First-principles data

We ran HSE on oxygen vacancy near the a-Al2O3/a-InGa3Zn2O8 interface (a-Al2O3 side, 0.4 Å from interface 2, local coordination 2 Al + 1 Ga + 1 In) (remark: one site in one model; one charge is only metastable; a nearby site is lower; a lower state of another sort isn't counted; includes a wider rearrangement of the stack; not converged with the cell's size; a lower structure may be missing; this method missed its lab check; includes rebonding) and found that its mass-weighted displacement ΔQ between charge states +2 and 0 is 23.3 amu^½ Å.
When yttrium on a lattice site (Y_{Ge}) in diamond-cubic germanium [Fd-3m] (total spin moment of 0 μB in the +1 charge state and 1 μB in the 0 charge state) is calculated with DD-r²SCAN (remark: it has rearranged away from the named sites; one charge is never the lowest (negative U)), the mass-weighted displacement ΔQ between charge states +1 and 0 is 1.13 amu^½ Å and the maximum displacement of any atom between the q = +1 and q = 0 geometries is 0.06 Å.
When a fluorine interstitial (F_{i}) in monoclinic zirconium dioxide (overall spin moment 1 μB when the defect charge is 0, 0 μB when it is -1, metastable arrangement when it is 0) is calculated with DD-r²SCAN, the mass-weighted displacement ΔQ between charge states 0 and -1 is 2.84 amu^½ Å and the maximum displacement of any atom between the q = 0 and q = -1 geometries is 0.25 Å.
When Sn on Si's site next to a vacancy of Si in diamond cubic Si [Fd-3m] (net spin 1 μB at charge -1 and 0 μB at charge -2) is calculated with HISS (remark: it has rearranged away from the named sites), the mass-weighted displacement ΔQ between charge states -1 and -2 is 0.85 amu^½ Å and the maximum displacement of any atom between the q = -1 and q = -2 geometries is 0.05 Å.